{"formula": "clean iridium (111) surface", "case": "ordered monolayer of the phosphonic acid C10H6F17O3P (R-PO(OH)2 → RPO3H* + ½ H2, R = 1H,1H,2H,2H-perfluorodecyl), 3.14 molecules/nm², 2 per cell", "xc": "optB88-vdW on rev-vdW-DF2 geometries", "remark": "this kind of calculation missed its lab check; such changes were mostly too negative; noisy by about 0.05 eV", "change in work function on coating [eV]": -0.28}